formula & case & method & remark & zinc-67 quadrupolar coupling C_Q [MHz] \\
\hline
amorphous In-Ga-Zn oxide (In:Ga:Zn = 2:1:3) & Zn atom (bonded to 4 O; 3.73 Å from the defect) at interstitial H (charge -1; as a hydroxyl; nearest metals Zn at 2.2 Å, In at 2.4 Å, In at 2.6 Å, Zn at 2.7 Å and Zn at 2.8 Å) & HSE06 on r²SCAN geometries & such values missed their lab check; a learned potential made the glass; it may ionize in a larger cell; metals trap two of the electrons, and in HSE06 such forms are almost never as stable as charge +1 & -26.1 \\
amorphous gallium zinc oxide with an atomic Ga:Zn ratio of 1:5 & Zn atom (bonded to 5 O at 1.92 to 2.50 Å), defect-free, quenched sample 7 & HSE06 on r²SCAN geometries & such values missed their lab check; a learned potential made the glass & 22.1 \\